Calculated properties

| crystal | space group | case | functional | remark | result |
|---|---|---|---|---|---|
| La₂N₂Te₂Ti | #139 | - | GGA-PBEsol | - | formation energy -1.60 eV per atom |
| Cu₂HfIn₂Ni₂Ti | #82 | - | BEEF-vdW | doubtful: it includes the strain energy of another functional's geometry | formation energy -0.14 eV per atom |
| GeHf₂O₈Zr | #111 | - | r²SCAN | doubtful | hole mass (harmonic mean over directions) 2.797 m_e |
| Se₂V₅ | #139 | - | rVV10 | - | density 6.118 g/cm³; mean distance to the nearest neighbour 2.593 Å; lattice constant a 3.155 Å; lattice constant c 22.50 Å; mean distance from the V site to its first shell of neighbours 2.783 Å |
| LaPtRhSi₂ | #129 | - | r²SCAN | - | density of states within about 0.2 eV of the Fermi level 0.366 states/eV per atom; shear modulus (Hill average) 75.43 GPa; Young's modulus (Hill average) 194.4 GPa; elastic constant C11 254.1 GPa; elastic constant C12 97.16 GPa; elastic constant C13 114.7 GPa |
| Se₃W | #127 | - | GGA-PBEsol | - | formation energy 0.12 eV per atom |
| FeHf₅Zn₄ | #123 | - | SevenNet-l3i5 (machine-learned potential) | doubtful: it relaxed to a cell whose proportions differ from the given one's by over 8% | elastic constant C11 174.8 GPa; elastic constant C12 112.8 GPa; elastic constant C13 121.3 GPa; elastic constant C33 144.2 GPa; elastic constant C44 -8.61 GPa |
| HfN₄Ti₂V | #160 | - | LDA | - | density of states within about 0.2 eV of the Fermi level 0.502 states/eV per atom |
| Fe5Co2Pt | R3m | - | PBEsol+DMFT | - | largest lasting moment of a d shell in the paramagnet 2.417 μB; largest instantaneous moment of a d shell 2.683 μB |
| IrRu | #164 | - | rev-vdW-DF2 | doubtful: the average over energy may be far from the value at the Fermi level itself, and can even change the other way | density of states within about 0.2 eV of the Fermi level 0.891 states/eV per atom |
| Na2Hg2CaBi2 | R-3m | +2% biaxial strain in the (0001) plane | MACE-MPA-0 (machine-learned potential) | - | energy relative to the unstrained cell 3.002 meV/atom; mean in-plane stress, positive in tension 0.787 GPa |
| Al₃MnNi₂Y₃ | #189 | - | MS-B86bl | - | density of states within about 0.2 eV of the Fermi level 0.652 states/eV per atom; spin polarisation near the Fermi level 17.64 %; largest spin moment on one atom 3.026 μB |
| AgCl₃Na₂ | #164 | - | LDA | - | elastic constant C13 34.22 GPa; elastic constant C33 50.54 GPa; elastic constant C44 21.57 GPa; Poisson's ratio (Hill average) 0.334; longitudinal speed of sound in a polycrystal 4.143 km/s; transverse speed of sound in a polycrystal 2.069 km/s |
| In3Ga5Se5S3 | P3m1 | +1.5% biaxial strain in the (0001) plane, other dimensions held | r2SCAN+D3(BJ) | - | calculated band gap 0.99 eV |
| AuCoCuIn₃ | #164 | - | MACE-MPA-0 (machine-learned potential) | - | volume 20.1 Å³ per atom |
| CaCo5 | P6/mmm | - | SevenNet-l3i5 (machine-learned potential) | - | lowest optical phonon at the zone centre (negative if imaginary) 91.69 cm⁻¹ |